DFT results

Task: estimate the r²SCAN result for NiRh6Al5 (space group Cmmm) (remark: metallic, and in good metals electrons carry most of the heat).
Answer: bulk over shear modulus 1.89, longitudinal sound speed 6.53 km/s, transverse sound speed 3.64 km/s, mean sound speed 4.05 km/s, Debye temperature 512 K and minimum lattice thermal conductivity 1.4 W/(m K)

Task: estimate the r²SCAN result for La2AgIn3 (space group P3m1) (remark: metallic, and in good metals electrons carry most of the heat).
Answer: bulk over shear modulus 1.64, longitudinal sound speed 3.81 km/s, transverse sound speed 2.21 km/s, mean sound speed 2.45 km/s, Debye temperature 241 K and minimum lattice thermal conductivity 0.50 W/(m K)